Calculated properties

r2SCAN + defect scattering theory gives a vacant calcium site next to the chlorine interstitial (Va<sub>Ca</sub>–Cl<sub>i</sub>) in Ca1 Si2 (space group R-3m, #166) (remark: not checked against measurements) a residual resistivity in the dilute limit (averaged over directions) of 72.3 μΩ cm per at.%, a residual resistivity in the dilute limit (along a) of 49.5 μΩ cm per at.% and a residual resistivity in the dilute limit (along c) of 118 μΩ cm per at.%.
r2SCAN + defect scattering theory predicts that the rearranged defect that replaces one Au with C in Al1 Au1 (space group P2<sub>1</sub>/m, #11) (β = 92°) (remark: not checked against measurements; less reliable, as a host atom has left its site; another form may be the real one) has a residual resistivity in the dilute limit (averaged over directions) of 26.0 μΩ cm per at.%, a residual resistivity in the dilute limit (along a) of 38.7 μΩ cm per at.%, a residual resistivity in the dilute limit (along b) of 24.5 μΩ cm per at.% and a residual resistivity in the dilute limit (along c) of 14.6 μΩ cm per at.%.
RPBE + defect scattering theory predicts that interstitial N next to a vacancy of Si in OsSi (space group Pm-3m) (remark: not checked against measurements; spin-orbit coupling would change it) has a residual resistivity in the dilute limit of 15.5 μΩ cm per at.%.
r2SCAN + defect scattering theory gives interstitial O next to a vacancy of Zr in Zr3Al (space group Pm-3m) (remark: not checked against measurements) a residual resistivity in the dilute limit of 45.8 μΩ cm per at.%.
r2SCAN + defect scattering theory predicts that off-center Cl on Al's site in Al6Re (space group Cmcm) (the 8g Al site) (remark: not checked against measurements; only the initial slope, as a whole at.% may add far less) has a residual resistivity in the dilute limit (averaged over directions) of 96.0 μΩ cm per at.%, a residual resistivity in the dilute limit (along a) of 155 μΩ cm per at.%, a residual resistivity in the dilute limit (along b) of 69.4 μΩ cm per at.% and a residual resistivity in the dilute limit (along c) of 63.8 μΩ cm per at.%.
PBEsol + defect scattering theory gives a vacant nickel site next to the oxygen interstitial (Va<sub>Ni</sub>–O<sub>i</sub>) in Al3 Ni1 (space group Pnma, #62) (remark: not checked against measurements) a residual resistivity in the dilute limit (averaged over directions) of 36.9 μΩ cm per at.%.
PBEsol + defect scattering theory predicts that F at a vacancy of Ru near Ru on Al's site in Al1 Ru1 (space group Pm-3m, #221) (remark: not checked against measurements; it's magnetic in only some functionals) has a residual resistivity in the dilute limit of 14.6 μΩ cm per at.%.
LAK + defect scattering theory predicts that a vacant titanium site next to the nitrogen interstitial (Va<sub>Ti</sub>–N<sub>i</sub>) in Al3 Ti1 (space group I4/mmm, #139) (Strukturbericht D0_22) (remark: not checked against measurements) has a residual resistivity in the dilute limit (averaged over directions) of 33.7 μΩ cm per at.%.